corundum (Al2O3); r²SCAN; κL along the highest-κ direction at 300 K (r2SCAN, BTE) 38.19 W/(m·K); κL(isotopically pure)/κL(natural) − 1 (r2SCAN, 300 K) 0.15 %
ordered Ga0.5Al0.5Sb (I-42d, No. 122), temperature: 300; r²SCAN; κL along the highest-κ direction at 300 K (r2SCAN, BTE) 43.88 W/(m·K); Tr(κL)/3 of the isotopically pure material at 300 K (BTE, r2SCAN functional) 43.66 W/(m·K); 4-phonon to total scattering rate ratio for heat-carrying modes (phonon BTE, r2SCAN, 300 K) 16.2 %; mean free path above which phonons carry half of the heat at 300 K (Boltzmann transport, r²SCAN) 1311.7 nm; lattice thermal conductivity along the a axis at 300 K from the Boltzmann transport equation with r2SCAN 43.88 W/(m·K); lattice thermal cond. κ_latt ∥ b (T = 300 K, r2SCAN, Boltzmann eq.) 43.88 W/(m·K)
PS2 (P21, No. 4); r²SCAN+rVV10; κL along the highest-κ direction at 300 K (r2SCAN, BTE) 2.24 W/(m·K)
Ca3AlAs3 (Pnma); r²SCAN; κL along the highest-κ direction at 300 K (r2SCAN, BTE) 3.71 W/(m·K)
cobaltite (CoAsS); r²SCAN; κL along the highest-κ direction at 300 K (r2SCAN, BTE) 32.02 W/(m·K)
ordered Mg0.5Hg0.5Te (I-42d, No. 122), temperature: 300; r²SCAN; κL along the highest-κ direction at 300 K (r2SCAN, BTE) 0.82 W/(m·K); Tr(κL)/3 of the isotopically pure material at 300 K (BTE, r2SCAN functional) 0.81 W/(m·K); 4-phonon to total scattering rate ratio for heat-carrying modes (phonon BTE, r2SCAN, 300 K) 30.1 %; mean free path above which phonons carry half of the heat at 300 K (Boltzmann transport, r²SCAN) 53.5 nm; lattice thermal conductivity along the a axis at 300 K from the Boltzmann transport equation with r2SCAN 0.80 W/(m·K); lattice thermal cond. κ_latt ∥ b (T = 300 K, r2SCAN, Boltzmann eq.) 0.80 W/(m·K)
Sr3Al2As4 (C2/c, No. 15); r²SCAN+rVV10; κL along the highest-κ direction at 300 K (r2SCAN, BTE) 2.23 W/(m·K)
Ga2Al4O9 (P-3c1), temperature: 300, grain: 1; r²SCAN; κL along the highest-κ direction at 300 K (r2SCAN, BTE) 17.59 W/(m·K); Tr(κL)/3 of the isotopically pure material at 300 K (BTE, r2SCAN functional) 15.75 W/(m·K); 4-phonon to total scattering rate ratio for heat-carrying modes (phonon BTE, r2SCAN, 300 K) 3.3 %; mean free path above which phonons carry half of the heat at 300 K (Boltzmann transport, r²SCAN) 80.9 nm; lattice thermal conductivity along the a axis at 300 K from the Boltzmann transport equation with r2SCAN 14.53 W/(m·K); lattice thermal cond. κ_latt ∥ b (T = 300 K, r2SCAN, Boltzmann eq.) 14.53 W/(m·K)
RbPrO2 (R-3m); r²SCAN; κL along the highest-κ direction at 300 K (r2SCAN, BTE) 6.61 W/(m·K)
Ge2Te3 (C2/m, No. 12), temperature: 300, grain: 20; r²SCAN+rVV10; κL along the highest-κ direction at 300 K (r2SCAN, BTE) 0.69 W/(m·K); Tr(κL)/3 of the isotopically pure material at 300 K (BTE, r2SCAN functional) 0.57 W/(m·K); 4-phonon to total scattering rate ratio for heat-carrying modes (phonon BTE, r2SCAN, 300 K) 26.1 %; mean free path above which phonons carry half of the heat at 300 K (Boltzmann transport, r²SCAN) 3.9 nm; lattice thermal conductivity along the a axis at 300 K from the Boltzmann transport equation with r2SCAN 0.63 W/(m·K); lattice thermal cond. κ_latt ∥ b (T = 300 K, r2SCAN, Boltzmann eq.) 0.69 W/(m·K)
ScGaO3 (C2/m, No. 12), temperature: 300; r²SCAN; κL along the highest-κ direction at 300 K (r2SCAN, BTE) 32.81 W/(m·K); Tr(κL)/3 of the isotopically pure material at 300 K (BTE, r2SCAN functional) 22.65 W/(m·K); 4-phonon to total scattering rate ratio for heat-carrying modes (phonon BTE, r2SCAN, 300 K) 3.6 %; mean free path above which phonons carry half of the heat at 300 K (Boltzmann transport, r²SCAN) 68.7 nm; lattice thermal conductivity along the a axis at 300 K from the Boltzmann transport equation with r2SCAN 16.13 W/(m·K); lattice thermal cond. κ_latt ∥ b (T = 300 K, r2SCAN, Boltzmann eq.) 32.81 W/(m·K)
stannite Cu2BeSnS4; r²SCAN; κL along the highest-κ direction at 300 K (r2SCAN, BTE) 7.31 W/(m·K); κL(isotopically pure)/κL(natural) − 1 (r2SCAN, 300 K) 1.25 %